Computed values

formula  space group  method  remark  alloy formation enthalpy from the F$\bar{4}$3m parent compounds SiGe and TaGe [meV per atom]
TaSiGe$_2$  P$\bar{4}$m2  vdW-DF  doubtful: the cell and its end members may not have kept one structure  142.5